Simulation summary

Compound	Space group	System	Functional	Remark	Integrated spin magnetization in the atom's Voronoi volume [electrons]
diamond cubic Si	Fd-3m	Ge on Si's site next to Zn on Si's site, charge +1, spin 3/2, about C3v symmetry, nucleus: Si with 4 Si at 2.36 Å, 5.95 Å from the atom with the most spin, mean of 6 alike	r2SCAN on HSE06 geometries	the ground state is unsure; probably depends on the cell's size; sensitive to the k-mesh	0.031
4H-silicon carbide	-	Ga_Si, 4H polytype, charge 0, spin 1/2, on the hexagonal site of Si, about C1 symmetry, nucleus: Si with 4 C at 1.87 to 1.91 Å, 1.87 Å from the atom with the most spin	DD-PBE0 on HSE06 geometries	-	0.008